DFT results

3C-SiC, copper on the silicon site (CuSi), 3C polytype, charge +1, spin 1, about C3v symmetry, nucleus: Si with 4 C at 1.87 to 1.90 Å, 3.13 Å from the atom with the most spin, mean of 3 alike | HSE06 (remark: the isotropic part lacks core polarization) | weakest principal silicon-29 hyperfine coupling -2.41 MHz | ²⁹Si hyperfine parameter A_2 (principal values ordered by magnitude) -2.66 MHz | largest-magnitude principal value of the ²⁹Si hyperfine tensor -3.85 MHz
low quartz (SiO2), sulfur on the oxygen site next to zirconium on the silicon site (SO–ZrSi), charge +3, spin 1/2, about C1 symmetry, nucleus: Si with 3 O at 1.59 Å and 1 S at 2.34 Å, 2.34 Å from the atom with the most spin | HSE06 (remark: the isotropic part lacks core polarization) | weakest principal silicon-29 hyperfine coupling 19.0 MHz | ²⁹Si hyperfine parameter A_2 (principal values ordered by magnitude) 19.5 MHz | largest-magnitude principal value of the ²⁹Si hyperfine tensor 21.3 MHz
h-BN in P63/mmc, silicon on the boron site next to a nitrogen vacancy (SiB–VN), at the measured lattice, charge -1, spin 1/2, about C2 symmetry, nucleus: Si with 2 N at 1.85 to 1.86 Å and 2 B at 1.96 to 1.97 Å, part of the defect and with the most spin | HSE06 (remark: the isotropic part lacks core polarization) | weakest principal silicon-29 hyperfine coupling 21.1 MHz | ²⁹Si hyperfine parameter A_2 (principal values ordered by magnitude) 22.9 MHz | largest-magnitude principal value of the ²⁹Si hyperfine tensor -119 MHz
β-Si3N4 in P63/m, carbon on the nitrogen site next to magnesium on the silicon site (CN–MgSi), charge 0, spin 1/2, on the N site with 3 Si at a mean 1.73 Å, about C1 symmetry, nucleus: Si with 3 N at 1.71 to 1.73 Å and 1 C at 1.91 Å, 1.91 Å from the atom with the most spin, the higher in isotropic coupling's size of 2 such | HSE06 (remark: the isotropic part lacks core polarization) | weakest principal silicon-29 hyperfine coupling 26.4 MHz | ²⁹Si hyperfine parameter A_2 (principal values ordered by magnitude) 30.7 MHz | largest-magnitude principal value of the ²⁹Si hyperfine tensor 33.8 MHz
diamond cubic Si in Fd-3m, In on Si's site next to interstitial Cr, charge 0, spin 5/2, about C3v symmetry, nucleus: Si with 4 Si at 2.35 to 2.42 Å and 1 Cr at 2.74 Å, 2.74 Å from the atom with the most spin, mean of 3 alike | HSE06 (remark: the isotropic part lacks core polarization) | weakest principal silicon-29 hyperfine coupling 0.08 MHz | ²⁹Si hyperfine parameter A_2 (principal values ordered by magnitude) 4.05 MHz | largest-magnitude principal value of the ²⁹Si hyperfine tensor 4.51 MHz